Computed values

[HSE06] zinc-blende GaP (F-43m), Co substitutional on Ga, -1 charge state with 3 unpaired e⁻ (remark: its small supercell probably lowers the symmetry): Co-P bond length (4 nearest P atoms) = 2.33 angstrom, force constant k of the Co–P stretch (4 nearest P atoms) = 5.8 eV/Å²